Formula	Space group	System	Method	Remark	Result
tetragonal WCu4	I4/m	-	SevenNet-l3i5 (machine-learned potential)	without LO-TO splitting	highest Γ-point phonon frequency 245 cm⁻¹
rhombohedral Nb3Ru2Mo2	R-3m	-	PET-OMAD-S (machine-learned potential)	-	atomic volume 16 Å^3/atom
CoAg2Cu	P4/mmm	-	SevenNet-0 (machine-learned potential)	-	Voigt–Reuss–Hill shear modulus 26.42 GPa; E_VRH 72.80 GPa; single-crystal elastic constant C11 168.1 GPa; single-crystal elastic constant C12 54.02 GPa; single-crystal elastic constant C13 83.86 GPa; single-crystal elastic constant C33 117.1 GPa
cubic ZrCo2Al	Pm-3m	-	PBEsol+DMFT	-	max. long-lived d moment (PM state) 0.322 Bohr magnetons; max. d-shell μ_inst 1.421 Bohr magnetons; quasiparticle mass renormalization 1.517
hexagonal NbVNi6	P-6m2	-	MACE-MPA-0 (machine-learned potential)	-	ΔH_f -0.2 eV atom⁻¹
Sr2MgSe3	P-3m1	-	DFT-PBEsol	-	electron band mass 0.39 m₀
monoclinic Sb3GaS4Te2	Cm	-	rMS-RPBEl	doubtful: it includes the strain energy of another functional's geometry	ΔH_f -0.1 eV atom⁻¹
triclinic Cu2C3S3	P-1	under an applied pressure of 12 GPa	DFT (LDA)	-	computed energy band gap 0.0 eV